Computed values

With PBEsol, we obtain for rhombohedral Ca2La2Zn2Al (space group R-3m) (superlattice with 2/2 periodicity) a ΔEf of -0.12 eV atom⁻¹. With PBEsol, we obtain for tetragonal AlAs (space group P42/mnm) a ΔEf of -0.36 eV atom⁻¹. Measurements on AlAs (F-43m) find a formation enthalpy of -27.8 kcal/mol (298 K). With r2SCAN+D3(BJ), we obtain for trigonal TaNbS4 (space group P-3m1) (superlattice with 2/2 periodicity) a ΔEf of -1.26 eV atom⁻¹. Calculations on orthorhombic CsRb3Pt2Bi4 (space group Amm2) with vdW-DF (remark: doubtful: it includes the strain energy of another functional's geometry) yield a ΔEf of -0.42 eV atom⁻¹. With AM05, we obtain for trigonal BaSrAu2As2 (space group P-3m1) (superlattice with 1/1 periodicity) a ΔEf of -0.92 eV atom⁻¹. With LDA, we obtain for AlTe (space group Fm-3m) (remark: doubtful: it includes the strain energy of another functional's geometry) a ΔEf of -0.26 eV atom⁻¹. Calculations on orthorhombic Cr2CoB2 (space group Immm) with r2SCAN-L (remark: doubtful: it includes the strain energy of another functional's geometry) yield a ΔEf of -0.31 eV atom⁻¹. With r2SCAN, we obtain for orthorhombic VMnCr (space group Cmme) (superlattice with 2/2 periodicity) a ΔEf of 0.10 eV atom⁻¹.